Calculated properties

Calculations on Mg6RhGa2 [P-62m] with r2SCAN yield a permittivity at 633 nm (ε1) of -19 and a permittivity at 633 nm (ε2) of 28.
Calculations on KAgCoBr5 [C2/c] with r²SCAN+U+rVV10 yield a net moment of 0.0 μB/atom.
Calculations on CrSn2F11 [Iba2] with r²SCAN+U yield a nearest neighbours (Sn–F) of 1.89 Å and a nearest neighbours (Cr–F) of 1.91 Å.
With r2SCAN, we obtain for Sr2ZnGa3Al4 [P-4m2] an elastic constant (C11) of 97.9 GPa, an elastic constant (C12) of 43.3 GPa, an elastic constant (C13) of 33.0 GPa, an elastic constant (C33) of 129 GPa, an elastic constant (C44) of 33.4 GPa and an elastic constant (C66) of 38.8 GPa.
With r2SCAN, we obtain for Y3Cu4Sn4 [Immm] a permittivity at 633 nm (ε1) of 6.3 and a permittivity at 633 nm (ε2) of 18.
With r2SCAN, we obtain for Ca5Pd2Ge [I4/mcm] an elastic constant (C11) of 68.6 GPa, an elastic constant (C12) of 31.3 GPa, an elastic constant (C13) of 31.0 GPa, an elastic constant (C33) of 52.3 GPa, an elastic constant (C44) of 23.2 GPa and an elastic constant (C66) of 23.9 GPa.
With r2SCAN, we obtain for Pd6SnSb [P4/mmm] a field gradient Vzz (Sn) of -1.29 ×10²¹ V/m², a field gradient's asymmetry (Sn) of 0.00, a field gradient Vzz (Sb) of 2.84 ×10²¹ V/m², a field gradient's asymmetry (Sb) of 0.00, a quadrupole coupling size (Sb) of 37.3 MHz and a highest NQR line (Sb) of 11.2 MHz.
With r²SCAN+U+rVV10, we obtain for MgMnInCl5 [C2/c] an electron mass (at 6° from [101]) of 0.87 m_e, an electron mass (at 10° from [10−1]) of 2.1 m_e and an electron mass (along b) of 4.7 m_e.
Calculations on RhIr3ZnB3 [Pmmm] with r2SCAN yield a volume of 11 Å³/atom.
Calculations on SrSc5In3 [P63/mcm] with r2SCAN yield an energy of formation of -0.4 eV/atom.
Calculations on Pa2ZnSi3 [P-6m2] with r2SCAN yield a mean Bader basin volume (Pa) of 21.5 Å³, a mean Bader basin volume (Zn) of 16.1 Å³ and a mean Bader basin volume (Si) of 18.1 Å³.
Calculations on Sr2PdPtGa4 [Amm2] with r2SCAN yield a states at Fermi level with spin-orbit coupling of 0.44 per eV per atom.
Calculations on half-Heusler HoAuPb with r2SCAN yield a shear modulus of 40.2 GPa, a Young's modulus of 104 GPa, a Poisson ratio of 0.29, a density of 12.3 g/cm³, a hydrostatic bulk modulus of 83.1 GPa and a universal anisotropy index of 0.12.
With r²SCAN+rVV10, we obtain for CsNiUS3 [Cmcm] a spin polarisation of current of 100 %.
Calculations on FeNiAs4 [P2/m] with r2SCAN yield a states at the Fermi level of 0.18 per eV per atom.
With r2SCAN, we obtain for Hf5C4N [Immm] an elastic constant (C44) of 201 GPa, an elastic constant (C55) of 207 GPa and an elastic constant (C66) of 201 GPa.
Calculations on RbCdScS3 [P21/m] with HSE06 yield a calculated band gap of 3.2 eV.
With r²SCAN+rVV10, we obtain for Tl3YSn2Se6 [C2/m] a states at the Fermi level of 0.50 per eV per atom.
With HSE06, we obtain for Cs3MnH5 [I4/mcm] a calculated least direct gap of 3.44 eV.
Calculations on Sc2Cu2Zn3 [C2/m] with r2SCAN yield a states at the Fermi level of 0.54 per eV per atom.
With r2SCAN, we obtain for CaYCu4Si4 [P4/mmm] a colour CIELAB (L*) of 73, a colour CIELAB (a*) of -1, a colour CIELAB (b*) of 3 and a colour CIELAB (C*) of 3.
Calculations on C8H12MnN2O4S [Pmc21] with r²SCAN+rVV10 yield a volume of 9 Å³/atom.
With r2SCAN, we obtain for Y2CuIn8 [P4/mmm] a mean Bader basin volume (Y) of 17.2 Å³, a mean Bader basin volume (Cu) of 16.1 Å³ and a mean Bader basin volume (In) of 26.2 Å³.
With r2SCAN, we obtain for ordered HfAs0.75P0.25 [P-3m1] a unscreened plasma energy of free electrons of 3.06 eV, a least unscreened plasma energy over polarisations of 2.30 eV, a lowest plasmon of 19.41 eV, a plasmonic quality −ε1/ε2 at 633 nm of 0.09, a sunlight absorbed by an opaque piece of 46 % and a daylight through a 10 nm film of 29 %.
With r²SCAN+rVV10, we obtain for ordered Cs0.5K0.375Li0.125Br [R-3m] a volume of 39 Å³/atom.
With r2SCAN, we obtain for ordered Mg7In0.5Al0.5 [P4/mmm] a quadrupole coupling size (Al) of 1.53 MHz and a highest NQR line (Al) of 0.458 MHz.
Calculations on Hf3Pd12Cu [P4/mmm] with r2SCAN yield a states at the Fermi level per eV per atom of its element (Hf 5d) of 0.22, a states at the Fermi level per eV per atom of its element (Pd 4d) of 0.35 and a states at the Fermi level per eV per atom of its element (Cu 3d) of 0.27.
With r2SCAN, we obtain for La5B4N9 [Pbcm] an elastic constant (C11) of 256 GPa, an elastic constant (C12) of 91.4 GPa, an elastic constant (C13) of 81.9 GPa, an elastic constant (C22) of 225 GPa, an elastic constant (C23) of 74.5 GPa and an elastic constant (C33) of 227 GPa.
With HSE06, we obtain for Na2BaHgF8 [P2/m] a calculated band gap of 1.1 eV.
With r²SCAN+U+rVV10, we obtain for Cs8Ni3O8 [C2/m] a shear modulus of 7.6 GPa, a Young's modulus of 20.5 GPa, a Poisson ratio of 0.35, a density of 4.65 g/cm³, a hydrostatic bulk modulus of 21.8 GPa and a universal anisotropy index of 1.6.
With r2SCAN, we obtain for V5W5Si6 [Cm] a resistivity times mean free path along worst axis of 23.3 ×10⁻¹⁶ Ω m².
With r2SCAN, we obtain for La7Ru2Ag2 [Cmmm] an absorption of a small sphere in water (400 to 700 nm) of 17 μm²/μm³ and an absorption of a small sphere in water (700 to 1350 nm) of 6.5 μm²/μm³.